La3Ni2Si3 (space group Cmcm) | HSE06 | theoretical band-gap energy 0.00 eV
(10-10)-oriented ScCuIn surface (space group P-62m), 12.7 Å film | HSE06 | theoretical band-gap energy 0.00 eV
(100)-oriented CoPt8 surface (space group I4/mmm), 4.1 Å film | HSE06 | theoretical band-gap energy 0.00 eV
CuAgZnZrSe4 (space group C2) | LDA | theoretical band-gap energy 0.79 eV
Ag2Ga2SeTe3 (space group C2) | r2SCANh | theoretical band-gap energy 1.23 eV
MoPt3 (space group P63/mmc) | PBEsol+SOC | theoretical band-gap energy 0.00 eV
(010)-oriented HfNb2MoC4 surface (space group C2/m), 7.9 Å film | HSE06 | theoretical band-gap energy 0.00 eV
Ir4InSe8 (space group F-43m), (001) surface, 5.3 Å film | PBEsol | theoretical band-gap energy 0.00 eV
Hf2SiGeO8 (space group I-4m2) | HSE06@PBE | theoretical band-gap energy 6.84 eV
(11-20)-oriented NiB4 surface (space group R-3m), 7.2 Å film | HSE12s | theoretical band-gap energy 0.00 eV
Ti3Br2Cl4 (space group P1) | LDA | theoretical band-gap energy 0.72 eV
Cd2GeSe4 (space group I-42m) | r2SCAN+rVV10 | theoretical band-gap energy 1.73 eV
(010)-oriented Cu3AsSe4 surface (space group Pmn21), 13.4 Å film | HSE06 | theoretical band-gap energy 0.00 eV [experimental value: bulk Cu3AsSe4 (I-42m): band gap = 0.88 eV (298 K)]
(11-20)-oriented Ni3Si4 surface (space group R-3m), 3.6 Å film | HSE06 | theoretical band-gap energy 0.00 eV
In2Sb4TeSe7 (space group Pm) | MS1 | theoretical band-gap energy 0.00 eV
cubic NaO3Cl | HSE06 | theoretical band-gap energy 7.65 eV
Cu4Zn2SiGeS8 (space group C2) | sX-LDA | theoretical band-gap energy 2.18 eV
(11-20)-oriented CaCuZnAl surface (space group R3m), 6.4 Å film | HSE06 | theoretical band-gap energy 0.00 eV
(110)-oriented SrHN surface (space group I4mm), 10.6 Å film | HSE12 | theoretical band-gap energy 2.18 eV
(100)-oriented Pt4NiCu5 surface (space group C2/m), 13.0 Å film | PBEsol+DMFT | theoretical band-gap energy 0.00 eV
Sc3PdO (space group Cmcm), (110) surface, 12.7 Å film | HSE06 | theoretical band-gap energy 0.00 eV
(110)-oriented CdZnS2 surface (space group Pmc21), 10.2 Å film | HISS | theoretical band-gap energy 3.28 eV
Au4SnSiSb2 (space group Imma) | HSE06 | theoretical band-gap energy 0.00 eV
TaPdNiTe3 (space group P21/m), sheet, 2 layers | HSE06+D3(BJ) | theoretical band-gap energy 0.00 eV